Computed values

r2SCAN+rVV10 gives the etch step (*Si)GeI3 + I2(g) → *SiI + GeI4(g) (I2 breaking the last Ge-Si back bond) on Si(111):H with one H per top Si (1.15 nm² cell) a difference in zero-point vibrational energy between the separated products and the separated reactants of 0.01 eV. r2SCAN+rVV10 predicts that the reaction Hf-O + H2O → Hf-OH + H-O of one molecule with one Hf-O bond in non-crystalline HfO<sub>2</sub> (at one 2.2 Å bond picked as typical, with the attacked Hf bonded to 6 O, and the leaving O to 4 Hf at angles of 99°, 102° and 105° to the bond) (remark: a learned potential made the glass; other bonds change too; the attacked bond doesn't fully break) has a change in zero-point energy on reaction (from the free molecule and the empty glass) of 0.09 eV. r2SCAN+rVV10 gives the etch step XeF2(g) → F (on 3 Ti) + XeF (on 3 Ti) (XeF2 breaking its Xe-F bond) on bare Ti(0001) (1.19 nm² cell) (remark: r2SCAN+rVV10's magnetism here may be an artefact) a ΔZPE of reaction (separated reactants → product) of 0.00 eV. r2SCAN+rVV10 predicts that the reaction B-C + HF → B-F + H-C of one molecule with one B-C bond in non-crystalline SiBCN with 8 atom % H (represented by Si<sub>28</sub>B<sub>24</sub>N<sub>54</sub>C<sub>8</sub>H<sub>10</sub>) (at one 1.78 Å bond picked as typical, with the attacked B bonded to 3 N and 1 C, and the leaving C to 3 B and 1 Si at angles of 81°, 94° and 122° to the bond) (remark: the glass is a bond-switching model; this glass's gap and easiest reactions may be those of defects; the molecule splits at another bond first) has a change in zero-point energy on reaction (from the free molecule and the empty glass) of 0.17 eV. r2SCAN+rVV10 gives the etch step *AlCl + *Cl → AlCl2(g) (the Al is an adatom, and takes Cl from the terrace) on NiAl(110) with 4.3 Cl per nm² on the terrace (0.92 nm² cell) (remark: the open-shell product is less sure) a ZPE correction to ΔE<sub>r</sub> to the separated products of -0.04 eV. r2SCAN+rVV10 predicts that the etch step HCl(g) → Cl (on 1 Zr) + H (on 1 O) (HCl splitting its H-Cl bond, starting over Zr and O) on hydroxylated monoclinic ZrO2(-111), with 4.5 bridging OH per nm² (1.33 nm² cell) has a ΔZPE of reaction, from isolated reactants to product of 0.15 eV. r2SCAN+rVV10 predicts that the etch step *Zn + *OH + HCl(g) → *Zn-Cl + H2O(g) (HCl turning OH into H2O, with its Cl going to Zn; once the site has reacted with 1 HCl) on clean surface of amorphous InGaZnO<sub>4</sub> (1.16 nm² cell) (remark: one patch of a glass that a learned potential made) has a difference in zero-point vibrational energy between the separated products and the separated reactants of 0.05 eV. r2SCAN+rVV10 predicts that the etch step *AlH2 + *H → AlH3(g) (the Al is an adatom, and takes H from the terrace) on Al(111) with 0.9 H per nm² on its terrace (1.10 nm² cell) has a ZPE correction to ΔE<sub>r</sub> to the separated products of -0.04 eV. r2SCAN+rVV10 predicts that the reaction O-HfCl3* + OH → O-HfCl2(OH)* + Cl (ligand's substitution by a radical; following O-H* + HfCl4 → O-HfCl3* + HCl; the grafted Hf is bonded to one O and one OH of the surface) on α-cristobalite SiO2(101) with 4.9 single silanols per nm² (1.63 nm² cell) has a zero-point vibrational contribution to the energy of reaction, from isolated reactants to isolated products of 0.10 eV. r2SCAN+rVV10 gives the reaction Si-O + H2O → Si-OH + H-O of one molecule with one Si-O bond in amorphous MgSiO3 (at one 1.55 Å bond picked for a low transition state, with the attacked Si bonded to 4 O, and the leaving O to 1 Si and 1 Mg at an angle of 151° to the bond) (remark: a learned potential made the glass; other bonds change too; the attacked bond doesn't fully break) a change in zero-point energy on reaction (from the free molecule and the empty glass) of 0.14 eV. r2SCAN+rVV10 gives the etch step (*Si)GeF3 + F(g) → *Si• + GeF4(g) (F• breaking the last Ge-Si back bond, from the Ge side; once the site has reacted with 2 F2) on Si<sub>0.5</sub>Ge<sub>0.5</sub>(100)-(2×1) surface, each dimer atom capped by one F (at a site where one Ge atom starts bonded to F at 1.70, F at 1.74, F at 1.75, Si at 2.38 Å, 1.22 nm² cell) (remark: one random arrangement of the alloy) a difference in zero-point vibrational energy between the separated products and the separated reactants of 0.04 eV. r2SCAN+rVV10 predicts that the etch step *NbCl2 + *Cl → NbCl3(g) (the Nb is an adatom, and takes Cl from the terrace) on Nb(110) bearing 3.3 terrace Cl per nm² (1.23 nm² cell) (remark: the open-shell product is less sure) has a ZPE correction to ΔE<sub>r</sub> to the separated products of -0.05 eV. r2SCAN+rVV10 gives the etch step *Ga + *OH + HF(g) + HF(g) → *Ga-F + HF(g) + H2O(g) (HF turning OH into H2O, with a second HF as the proton's relay) on GaN(10-10), with one OH on each top Ga and one H on each top N (0.99 nm² cell) a vibrational zero-point energy of the separated products relative to that of the separated reactants of 0.01 eV. r2SCAN+rVV10 predicts that the reaction SiH2Cl2(g) → SiHCl2* + H* (dissociative adsorption) at two neighbouring top atoms (bare Si and bare Si) on otherwise H-covered (0001) surface of 4H-SiC (0.98 nm² cell) (remark: its electronic state is in doubt) has a ΔZPE of reaction (separated reactants → product) of 0.05 eV. r2SCAN+rVV10 predicts that the reaction O-H* + (O)2Sn(NMe2)2* → (O)3Sn(NMe2)* + HNMe2 (later ligand exchange; following O-H* + Sn(NMe2)4 → O-Sn(NMe2)3* + HNMe2 and then O-H* + O-Sn(NMe2)3* → (O)2Sn(NMe2)2* + HNMe2; the grafted Sn is bonded to two O of the surface) on hydroxylated (110) face of rutile SnO<sub>2</sub> with 4.7 terminal OH and 4.7 bridging OH per nm² (1.29 nm² cell) (remark: sensitive to the slab's thickness; the proton has already passed before the step; the starting fragment isn't quite the equation's) has a ZPE correction to the reaction energy, with separated products as the final state of -0.10 eV. r2SCAN+rVV10 predicts that the reaction Cl* + H* → HCl(g) (recombinative desorption) at neighbouring atoms of two dimers in one row (Ge-Cl and Ge-H) on otherwise clean Ge(001)-2×1 with its in-plane lattice constant strained by −3.0% (2.41 nm² cell) (remark: a state with two lone dangling bonds may have a lower, spin-polarized form) has a ZPE correction to the reaction energy, with separated products as the final state of -0.05 eV.